| Crystal | Space group | Functional | Result |
|---|---|---|---|
| Mg2ZrAu | Pmc21 | DFT (r2SCAN) | enthalpy of formation -0.35 eV per atom |
| NaCd6Al5As4S8 | R3m | hybrid DFT (HSE06) | calculated energy band gap 2.15 eV |
| LaSn3Si3 | P4/nmm | DFT (r2SCAN) | net magnetic moment μ 0.00 μB/atom |
| Ga₄BiAs₃ | P4̄3m, cubic | r2SCAN+rVV10 | enthalpy of formation -0.27 eV per atom |
| SrCuScF₆ | P321, trigonal | DFT (r2SCAN) | calculated Eg^dir 2.12 eV |
| LuNi7O8 | I4/mmm | r2SCAN+U | net magnetic moment μ 0.00 μB/atom |
| C₅HB₂N₂ | R3̄m, rhombohedral | hybrid DFT (HSE06) | calculated energy band gap 2.80 eV |
| Fe3O2F5 | P21/c | r2SCAN+U | D_calc 4.14 g/cm3; energy above the lowest-energy combination of other phases 87 meV/atom |